DFT results

With DFT-r2SCAN, we obtain for the (10-11) surface of LiVS2 (P-3m1) (ending in half a plane of Li over S) a mean tensile surface stress (τ11 + τ22)/2 of 0.7 N/m.
Calculations on a tetragonal ThCr2Ge2(001) slab (I4/mmm) (top layer half a layer of Th, then Ge) with DFT-r2SCAN yield a mean tensile surface stress (τ11 + τ22)/2 of 0.9 N/m.
With DFT-r2SCAN, we obtain for a L21 Ni2MnSb(100) slab (top layer half a layer of Ni, then MnSb) a mean tensile surface stress (τ11 + τ22)/2 of -0.8 N/m.
With DFT-r2SCAN, we obtain for a tetragonal Ca2Mg2In2N(100) slab (I41/amd) (top layer Ca2Mg2In2N, then Ca2Mg2In2N) a mean tensile surface stress (τ11 + τ22)/2 of 1.5 N/m.
Calculations on the (10-2) facet of angelellite (Fe4O3(AsO4)2) (top layer O, then O) with r2SCAN+U yield a mean tensile surface stress (τ11 + τ22)/2 of 2.4 N/m.
With DFT-r2SCAN, we obtain for a trigonal MgInGaF6(2-1-14) slab (P312) (top layer MgInGaF6, then MgInGaF6) a mean tensile surface stress (τ11 + τ22)/2 of 0.1 N/m.
Calculations on the (100) surface of WGe2 (Pnma) (ending in Ge over Ge and 2 W) with DFT-r2SCAN yield a mean tensile surface stress (τ11 + τ22)/2 of 2.4 N/m.
Calculations on the (001) facet of monoclinic palladium diselenide (PdSe2) (C2/c) (top layer Se, then Pd) with DFT-r2SCAN yield a mean tensile surface stress (τ11 + τ22)/2 of 0.7 N/m.
With DFT-r2SCAN, we obtain for a NaCl-type yttrium arsenide(110) slab (top layer half a layer of YAs, then YAs) a mean tensile surface stress (τ11 + τ22)/2 of 0.6 N/m.
Calculations on a tetragonal Sc2Rh5ZnB2(110) slab (P4/mbm) (top layer half a layer of Zn, then ScRh2) with DFT-r2SCAN yield a mean tensile surface stress (τ11 + τ22)/2 of 1.8 N/m.
Calculations on a cubic GaCr4S8(100) slab (F-43m) (top layer 2 S, then Cr2S2) with DFT-r2SCAN yield a mean tensile surface stress (τ11 + τ22)/2 of 0.9 N/m.
Calculations on a tetragonal Cu3Al(112) slab (I4/mmm) (top layer Cu3Al, then Cu3Al) with DFT-r2SCAN yield a mean tensile surface stress (τ11 + τ22)/2 of 2.5 N/m.
Calculations on the (100) surface of Nb2Cr2C3 (C2/m) (ending in half a plane of C over Nb) with DFT-r2SCAN yield a mean tensile surface stress (τ11 + τ22)/2 of -0.1 N/m.
With DFT-r2SCAN, we obtain for an orthorhombic HgZn3S4(010) slab (Pmn21) (top layer HgZnS, then S) a mean tensile surface stress (τ11 + τ22)/2 of 0.1 N/m.
With DFT-r2SCAN, we obtain for the (100) surface of RuP3 (P-1) (ending in P over 2 P) a mean tensile surface stress (τ11 + τ22)/2 of 0.4 N/m.
Calculations on the (001) surface of Ce3B2N4 (Immm) (ending in Ce over 2 N) with DFT-r2SCAN yield a mean tensile surface stress (τ11 + τ22)/2 of 0.8 N/m.
Calculations on a monoclinic Y6Ir2O(10-1) slab (P21/c) (top layer 2 Y, then Y) with DFT-r2SCAN yield a mean tensile surface stress (τ11 + τ22)/2 of 2.1 N/m.
With DFT-r2SCAN, we obtain for the (110) surface of Sc2Sb (P4/nmm) (ending in half a plane of Sc over ScSb) a mean tensile surface stress (τ11 + τ22)/2 of 0.9 N/m.
With DFT-r2SCAN, we obtain for a hexagonal Rh2Al5(0001) slab (P63/mmc) (top layer half a layer of Al, then 3 Al) a mean tensile surface stress (τ11 + τ22)/2 of 0.1 N/m.
Calculations on a tetragonal SrPd2Al9(110) slab (I41/amd) (top layer half a layer of SrAl, then 2 Al) with DFT-r2SCAN yield a mean tensile surface stress (τ11 + τ22)/2 of 1.9 N/m.
Calculations on the (112) surface of gamma''-NbNi3 (I4/mmm) (ending in NbNi3 over NbNi3) with DFT-r2SCAN yield a mean tensile surface stress (τ11 + τ22)/2 of 3.2 N/m.
With DFT-r2SCAN, we obtain for a monoclinic CuBS2(001) slab (P21) (top layer CuS, then B) a mean tensile surface stress (τ11 + τ22)/2 of 0.5 N/m.
Calculations on the (001) surface of C12H8Ca2O6 (P21/c) (ending in H2O (out of C2H2O) over CaC2H, C, 2 C (out of C2H2O) and CO2) with r2SCAN+rVV10 yield a mean tensile surface stress (τ11 + τ22)/2 of 0.2 N/m.
With DFT-r2SCAN, we obtain for the (001) surface of Ba2Gd(BO3)2Cl (P21/m) (ending in Ba over Cl) a mean tensile surface stress (τ11 + τ22)/2 of 0.7 N/m.